Computed values

isolated neutral Na–As atom pair, vs. Ecm, classical scattering on the repulsive part of V(r), lowest state found by scalar-relativistic LDA (remark: not checked against measurements) => transport cross section at 100 eV 2.87 Å², transport cross section at 300 eV 1.71 Å², transport cross section at 1000 eV 0.833 Å², transport cross section at 3000 eV 0.379 Å²
polar orthorhombic (Pca21) HfO2 with Al on 12.5% of the cation sites and F on 6.25% of the anion sites, stress-free, one quasi-random Hf28Al4O60F4 cell, single domain, axis 1 the long one and 3 along the polarization as counted from fluorite by HSE06 hybrid DFT (remark: not checked against measurements; a more distorted form of the stress-free polar phase is lower) => elastic stiffness C11 199 GPa, elastic stiffness C22 363 GPa, elastic stiffness C33 355 GPa, elastic stiffness C23 114 GPa, elastic stiffness C13 20 GPa, elastic stiffness C12 82 GPa